Simulation summary

Within r2SCAN+rVV10, tricarbonyl(1,3-cyclohexadiene)ruthenium adsorbed on a full inhibitor layer of aniline (bound by aniline → C6H6N* + ½ H2; 4.5 per nm²), less one molecule per cell, on TiN(100) (clean surface) (1.78 nm² cell) is found to have a smallest separation between an H atom of the molecule and an C atom of an inhibitor of 2.58 Å, a z-position of the precursor Ru relative to the top heavy atom of the undisturbed layer of 2.2 Å and a sum of the Bader net atomic charges over the adsorbed molecule of -0.03 e.